{"formula": "Pca2_1 HfO₂ (011) slab in vacuum (8 cation layers)", "case": "polar along c, each face carrying 1 NH in place of 1 O per 37 Å²", "xc": "r²SCAN on r²SCAN+rVV10 geometries", "remark": "not checked against measurements; includes the effect of the field from its faces' net charge; it may have no barrier to the lower form; rough, as the bare film leaves this phase; only metastable", "energy of reaction of the bare film with NH₃ to release H₂O, per O replaced by NH (exothermic if negative) [eV]": 1.986}